Computed values

BrHf [#166]
functional: r2SCAN
plasmonic quality −ε1/ε2 at 633 nm: 0.00
reflectance at 633 nm: 30 %
transmittance of daylight through a film 10 nm thick: 50 %

Ra2Ge [Fm-3m]
functional: r2SCAN
plasmonic quality −ε1/ε2 at 633 nm: 0.00
reflectance at 633 nm: 40 %
transmittance of daylight through a film 10 nm thick: 31 %

Bi$_4$CdGa$_4$S [#160]
functional: r2SCAN+rVV10
plasmonic quality −ε1/ε2 at 633 nm: 0.00
reflectance at 633 nm: 44 %
transmittance of daylight through a film 10 nm thick: 36 %
contrast of the reflectance between polarisations at 633 nm: 1 points

FePRe [#62]
functional: r2SCAN+rVV10
plasmonic quality −ε1/ε2 at 633 nm: 0.00
reflectance at 633 nm: 61 %

Li$_2$S$_2$Y [#194]
functional: r2SCAN+rVV10
plasmonic quality −ε1/ε2 at 633 nm: 0.00
reflectance at 633 nm: 25 %

BaHgSn [#194]
functional: r2SCAN+rVV10
plasmonic quality −ε1/ε2 at 633 nm: 0.41
reflectance at 633 nm: 54 %
transmittance of daylight through a film 10 nm thick: 38 %
contrast of the reflectance between polarisations at 633 nm: 40 points

STeTi [#156]
functional: r2SCAN+D4
plasmonic quality −ε1/ε2 at 633 nm: 0.00
reflectance at 633 nm: 36 %
share of sunlight that a flat surface absorbs: 55 %
transmittance of daylight through a film 10 nm thick: 39 %

AgGe$_2$SbTe$_4$ [#65]
functional: r2SCAN+rVV10
plasmonic quality −ε1/ε2 at 633 nm: 0.26
reflectance at 633 nm: 72 %
transmittance of daylight through a film 10 nm thick: 7 %
contrast of the reflectance between polarisations at 633 nm: 2 points
mean ε2 of the transitions between bands from 800 to 2500 nm: 60.4
mean absorption of a small sphere in water from 700 to 1350 nm: 1.6 μm² per μm³

Cu$_2$O$_5$Sr$_2$ [#55]
functional: r2SCAN
plasmonic quality −ε1/ε2 at 633 nm: 0.00
reflectance at 633 nm: 42 %
transmittance of daylight through a film 10 nm thick: 44 %
contrast of the reflectance between polarisations at 633 nm: 14 points
mean ε2 of the transitions between bands from 800 to 2500 nm: 17.8
mean absorption of a small sphere in water from 700 to 1350 nm: 9.2 μm² per μm³

HfIScTe$_4$ [#25]
functional: r2SCAN+rVV10
plasmonic quality −ε1/ε2 at 633 nm: 0.00
reflectance at 633 nm: 32 %

CILu [#14]
functional: r2SCAN+rVV10
plasmonic quality −ε1/ε2 at 633 nm: 0.00
reflectance at 633 nm: 30 %
contrast of the reflectance between polarisations at 633 nm: 36 points
transmittance of daylight through a film 10 nm thick: 81 %

I$_2$Lu$_2$Sn [#164]
functional: r2SCAN+rVV10
plasmonic quality −ε1/ε2 at 633 nm: 0.00
reflectance at 633 nm: 25 %
transmittance of daylight through a film 10 nm thick: 68 %
contrast of the reflectance between polarisations at 633 nm: 9 points
mean ε2 of the transitions between bands from 800 to 2500 nm: 8.5
mean absorption of a small sphere in water from 700 to 1350 nm: 6.3 μm² per μm³

Se$_3$SnTl$_4$ [#140]
functional: r2SCAN+rVV10
plasmonic quality −ε1/ε2 at 633 nm: 0.00
reflectance at 633 nm: 48 %
transmittance of daylight through a film 10 nm thick: 19 %
contrast of the reflectance between polarisations at 633 nm: 4 points

SnTe (tin telluride) [#62]
functional: r2SCAN
plasmonic quality −ε1/ε2 at 633 nm: 0.00
reflectance at 633 nm: 65 %
transmittance of daylight through a film 10 nm thick: 9 %

Ca$_4$O$_3$ [#166]
functional: r2SCAN+rVV10
plasmonic quality −ε1/ε2 at 633 nm: 0.00
reflectance at 633 nm: 16 %

FSb$_2$SeSr [#12]
functional: r2SCAN
plasmonic quality −ε1/ε2 at 633 nm: 0.46
reflectance at 633 nm: 55 %
transmittance of daylight through a film 10 nm thick: 55 %

Bi3TeS2 [P-3m1]
functional: r2SCAN+rVV10
plasmonic quality −ε1/ε2 at 633 nm: 0.00
reflectance at 633 nm: 48 %

KTaTe$_2$ [#11]
functional: r2SCAN+rVV10
plasmonic quality −ε1/ε2 at 633 nm: 0.00
reflectance at 633 nm: 31 %
transmittance of daylight through a film 10 nm thick: 53 %
contrast of the reflectance between polarisations at 633 nm: 3 points

HfCl (hafnium monochloride) [#166]
functional: r2SCAN
plasmonic quality −ε1/ε2 at 633 nm: 0.00
reflectance at 633 nm: 30 %
transmittance of daylight through a film 10 nm thick: 52 %

Ba3Hg2Sb4 [C2/m]
functional: r2SCAN+rVV10
plasmonic quality −ε1/ε2 at 633 nm: 0.00
reflectance at 633 nm: 44 %
transmittance of daylight through a film 10 nm thick: 26 %
contrast of the reflectance between polarisations at 633 nm: 9 points

HgTe [F-43m]
functional: r2SCAN+rVV10
plasmonic quality −ε1/ε2 at 633 nm: 0.00
reflectance at 633 nm: 42 %
transmittance of daylight through a film 10 nm thick: 36 %
contrast of the reflectance between polarisations at 633 nm: 0 points

Ac$_2$GeTe$_7$ [#35]
functional: r2SCAN+D4
plasmonic quality −ε1/ε2 at 633 nm: 0.00
reflectance at 633 nm: 42 %
share of sunlight that a flat surface absorbs: 47 %
transmittance of daylight through a film 10 nm thick: 62 %